r2SCAN-D4//ωB97X-D3(BJ) gives the reactant complex of the gas-phase reaction Si(CH3)3(N(CH3)2) + Si(OH)(OSiH3)3 → Si(OH)(CH3)3 + Si(OSiH3)3(N(CH3)2) (singlet; second reactant: a molecular model of a lone silanol; surface modeled: silica) (remark: not checked against measurements) a relative enthalpy at 298 K (vs. separated reactants) of -54.2 kJ mol⁻¹.

ωB97M-V//ωB97X-D3(BJ) gives the complex formed by MoOF₄ and Si(OH)(OSiH₃)₃ before they react in the gas phase to yield Mo(OSi(OSiH₃)₃)(OH)F₄ (singlet; second reactant: a molecular model of a lone silanol; surface modeled: silica) (remark: not checked against measurements) a relative enthalpy at 298 K (vs. separated reactants) of -33.7 kJ mol⁻¹.

r2SCAN-D4//ωB97X-D3(BJ) gives a ligand-exchange intermediate for BCl₃(g) + AlH(CH₃)₂(g) → BHCl₂(g) + Al(CH₃)₂Cl(g) (2S+1 = 1, both reactant-side and product-side bonds present) (remark: not checked against measurements) a relative enthalpy at 298 K (vs. separated reactants) of -119.2 kJ mol⁻¹.

ωB97M-V//ωB97X-D3(BJ) predicts that the encounter complex for gas-phase conversion of MoF₆ and Al(C₂H₅)₃ into Mo(C₂H₅)F₅ and Al(C₂H₅)₂F by ligand exchange (multiplicity: singlet) (remark: not checked against measurements) has a relative enthalpy at 298 K (vs. separated reactants) of -22.2 kJ mol⁻¹.

PW6B95-D3(BJ)//ωB97X-D3(BJ) gives the product complex of the gas-phase ligand exchange Ir(acac)(CO)2 + BH3 → IrH(CO)2 + BH2OC(CH3)(CHC(CH3)(O)) (singlet; acac: acetylacetonate) (remark: not checked against measurements) a relative enthalpy at 298 K (vs. separated reactants) of -115.0 kJ mol⁻¹.

r2SCAN-D4//ωB97X-D3(BJ) predicts that the reactant complex of the gas-phase abstraction WH2Cp2 + NH2 → WHCp2 + NH3 (doublet) (remark: not checked against measurements; strong spin-orbit coupling is left out) has a relative enthalpy at 298 K (vs. separated reactants) of -13.7 kJ mol⁻¹.

r2SCAN-D4//ωB97X-D3(BJ) predicts that the reactant complex of the gas-phase reaction Ru(cyclo[CHCHCHCHN])(EtCp) + Si(OH)4 → Ru(OSi(OH)3)(EtCp) + cyclo[CHCHCHCHNH] (singlet; second reactant: a molecular model of a silanol, in a model with no Si-H; surface modeled: silica) (remark: not checked against measurements) has a relative enthalpy at 298 K (vs. separated reactants) of -49.8 kJ mol⁻¹.

PBE0-D3(BJ)//ωB97X-D3(BJ) gives the reactant complex of the gas-phase protolysis Al(CH3CH(CH3)O)(CH3)2 + HCl → Al(CH3)2Cl + CH3CH(CH3)OH (singlet) (remark: not checked against measurements) a relative enthalpy at 298 K (vs. separated reactants) of -37.5 kJ mol⁻¹.

PW6B95-D3(BJ)//ωB97X-D3(BJ) predicts that the encounter complex for gas-phase conversion of MoCl₅ and SiH(CH₃)₃ into MoHCl₄ and SiCl(CH₃)₃ by ligand exchange (multiplicity: doublet) (remark: not checked against measurements) has a relative enthalpy at 298 K (vs. separated reactants) of -45.8 kJ mol⁻¹.

r2SCAN-D4//ωB97X-D3(BJ) gives the reactant complex of the gas-phase protolysis NbF5 + (CH3)2NNH2 → Nb(CH3N(CH3)NH)F4 + HF (singlet) (remark: not checked against measurements) a relative enthalpy at 298 K (vs. separated reactants) of -125.1 kJ mol⁻¹.

r2SCAN-D4//ωB97X-D3(BJ) gives the encounter complex for gas-phase conversion of MoOCl₃ and SiH(CH₃)₃ into MoH(O)Cl₂ and SiCl(CH₃)₃ by ligand exchange (multiplicity: doublet) (remark: not checked against measurements) a relative enthalpy at 298 K (vs. separated reactants) of -49.1 kJ mol⁻¹.

PBE0-D3(BJ)//ωB97X-D3(BJ) gives the reactant complex of the gas-phase ligand exchange RhCl(CO)2 + SiH3N(CH3)2 → Rh(N(CH3)2)(CO)2 + SiH3Cl (singlet) (remark: not checked against measurements) a relative enthalpy at 298 K (vs. separated reactants) of -131.2 kJ mol⁻¹.

ωB97M-V//ωB97X-D3(BJ) gives the reactant complex of the gas-phase oxidative addition Ir(C2H4)Cp + SiH2Cl2 → Ir(SiH2Cl)(C2H4)CpCl (multiplicity: singlet) (remark: not checked against measurements) a relative enthalpy at 298 K (vs. separated reactants) of -59.9 kJ mol⁻¹.

PW6B95-D3(BJ)//ωB97X-D3(BJ) gives the reactant complex of the gas-phase reaction HfCp2Cl2 + C6H5OH → Hf(OC6H5)CpCl2 + CpH (singlet; second reactant: a molecular model of a phenolic hydroxyl; surface modeled: an oxidised carbon mask, or a resist) (remark: not checked against measurements) a relative enthalpy at 298 K (vs. separated reactants) of -36.3 kJ mol⁻¹.

PBE0-D3(BJ)//ωB97X-D3(BJ) predicts that the product complex of the gas-phase reaction Hf(CH3O)3Cp + HOSiH2OSiH2OH → Hf(OSiH2OSiH2OH)(CH3O)2Cp + CH3OH (singlet; path: direct proton transfer from the second OH; second reactant: a molecular model of a pair of neighbouring silanols; surface modeled: silica) (remark: not checked against measurements) has a relative enthalpy at 298 K (vs. separated reactants) of -96.4 kJ mol⁻¹.

r2SCAN-D4//ωB97X-D3(BJ) predicts that the reactant complex of the gas-phase reaction Al(CH3CH(CH3)O)(CH3)2 + SiH3OSiOSiH3 → Al(Si(CH3)(OSiH3)2)(CH3CH(CH3)O)(CH3) (singlet; second reactant: a molecular model of a twofold Si, which is a silylene; surface modeled: silica) (remark: not checked against measurements) has a relative enthalpy at 298 K (vs. separated reactants) of -88.0 kJ mol⁻¹.

ωB97M-V//ωB97X-D3(BJ) predicts that an intermediate of the gas-phase ligand exchange Ir(acac)(CO)2 + SiH2Cl2 → IrCl(CO)2 + SiH2ClOC(CH3)(CHC(CH3)(O)) (singlet, with both the old and the new bonds; acac: acetylacetonate) (remark: not checked against measurements) has a relative enthalpy at 298 K (vs. separated reactants) of 78.9 kJ mol⁻¹.

PBE0-D3(BJ)//ωB97X-D3(BJ) predicts that the reactant complex of the gas-phase silylation MoI4 + SiH4 → Mo(SiH3)I3 + HI (triplet) (remark: not checked against measurements) has a relative enthalpy at 298 K (vs. separated reactants) of -6.9 kJ mol⁻¹.

ωB97M-V//ωB97X-D3(BJ) predicts that an intermediate of the gas-phase oxidative addition Ru(CH2CHCHCH2)(CO)2 + SiH2Cl2 → RuH(CH2CHCHCH2)(SiHCl2)(CO)2 (singlet, with both the old and the new bonds) (remark: not checked against measurements) has a relative enthalpy at 298 K (vs. separated reactants) of -139.8 kJ mol⁻¹.

ωB97M-V//ωB97X-D3(BJ) gives the product complex of the gas-phase reaction C6H5NH2 + Si(OH)3(Si(OH)3) → SiH(OH)3 + Si(OH)3(NHC6H5) (singlet; second reactant: a molecular model of an oxygen vacancy, which is an Si-Si bond; surface modeled: silica) (remark: not checked against measurements) a relative enthalpy at 298 K (vs. separated reactants) of -148.8 kJ mol⁻¹.

PW6B95-D3(BJ)//ωB97X-D3(BJ) predicts that an intermediate of the gas-phase ligand exchange ZnCl2 + Al(CH3)3 → Zn(CH3)Cl + Al(CH3)2Cl (singlet, with both the old and the new bonds) (remark: not checked against measurements) has a relative enthalpy at 298 K (vs. separated reactants) of -96.6 kJ mol⁻¹.

PBE0-D3(BJ)//ωB97X-D3(BJ) gives the reactant complex of the gas-phase oxidative addition Ni(CO)3 + NH3 → NiH(NH2)(CO)3 (singlet) (remark: not checked against measurements) a relative enthalpy at 298 K (vs. separated reactants) of -58.2 kJ mol⁻¹.

ωB97M-V//ωB97X-D3(BJ) predicts that the product complex of the gas-phase ligand exchange Ru(Me-amd)2(CO)2 + Si2H6 → RuH(Me-amd)(CO)2 + CH3NC(CH3)N(CH3)SiH2SiH3 (singlet; Me-amd: N,N'-dimethylacetamidinate) (remark: not checked against measurements) has a relative enthalpy at 298 K (vs. separated reactants) of -72.8 kJ mol⁻¹.

PW6B95-D3(BJ)//ωB97X-D3(BJ) gives the pre-reaction complex of the gas-phase protolysis WOCl₄ + H₂O₂ → WO(OOH)Cl₃ + HCl (multiplicity: singlet) (remark: not checked against measurements) a relative enthalpy at 298 K (vs. separated reactants) of -54.5 kJ mol⁻¹.

PW6B95-D3(BJ)//ωB97X-D3(BJ) gives the product complex for the gas-phase abstraction reaction NbI₅ + CH₃ → NbI₄ + CH₃I (multiplicity: doublet) (remark: not checked against measurements) a relative enthalpy at 298 K (vs. separated reactants) of -135.3 kJ mol⁻¹.

PW6B95-D3(BJ)//ωB97X-D3(BJ) gives the reactant complex of the gas-phase abstraction ScBr3 + H → ScBr2 + HBr (doublet) (remark: not checked against measurements) a relative enthalpy at 298 K (vs. separated reactants) of -36.3 kJ mol⁻¹.

PBE0-D3(BJ)//ωB97X-D3(BJ) predicts that the reactant complex of the gas-phase oxygen transfer Ru(chd)(CO)2 + N2O → RuO(chd)(CO)2 + N2 (singlet; chd: 1,3-cyclohexadiene) (remark: not checked against measurements) has a relative enthalpy at 298 K (vs. separated reactants) of -57.6 kJ mol⁻¹.

r2SCAN-D4//ωB97X-D3(BJ) gives the pre-reaction complex of the gas-phase protolysis PtCl₂(CO)₂ + N₂H₄ → Pt(NH₂NH)Cl(CO)₂ + HCl (multiplicity: singlet) (remark: not checked against measurements) a relative enthalpy at 298 K (vs. separated reactants) of -29.4 kJ mol⁻¹.

r2SCAN-D4//ωB97X-D3(BJ) gives the pre-reaction complex for the gas-phase abstraction reaction MoO₂Cl₂ + SiCl₃ → MoO₂Cl + SiCl₄ (multiplicity: doublet) (remark: not checked against measurements) a relative enthalpy at 298 K (vs. separated reactants) of -10.1 kJ mol⁻¹.

r2SCAN-D4//ωB97X-D3(BJ) gives the prereaction complex for gas-phase formation of MoO(NHSi(OSiH₃)₃)F₃ and HF from MoOF₄ and Si(NH₂)(OSiH₃)₃ (singlet; second reactant: a molecular model of an amino group on oxide; surface modeled: silicon oxynitride) (remark: not checked against measurements) a relative enthalpy at 298 K (vs. separated reactants) of -86.5 kJ mol⁻¹.

ωB97M-V//ωB97X-D3(BJ) predicts that the product complex of the gas-phase silylation Ni(acac)2 + SiH4 → Ni(SiH3)(acac) + Hacac (triplet; Hacac: acetylacetone (enol), acac: acetylacetonate) (remark: not checked against measurements; a ground state's spin is unsure) has a relative enthalpy at 298 K (vs. separated reactants) of 84.3 kJ mol⁻¹.

ωB97M-V//ωB97X-D3(BJ) gives the pre-reaction complex of the gas-phase protolysis ZrF₄ + HCOOH → Zr(HCOO)F₃ + HF (multiplicity: singlet) (remark: not checked against measurements) a relative enthalpy at 298 K (vs. separated reactants) of -91.2 kJ mol⁻¹.